Calculated properties

compound & symmetry & theory & result \\
\hline
Ni7Pt5 & C222 & r²SCAN & volume 13 Å³/atom \\
CaCuAl & Pnma, #62 & r²SCAN & shear modulus 33.8 GPa; Young's modulus 85.7 GPa; Poisson ratio 0.27; density 3.67 g/cm³; hydrostatic bulk modulus 61.3 GPa; universal anisotropy index 0.80 \\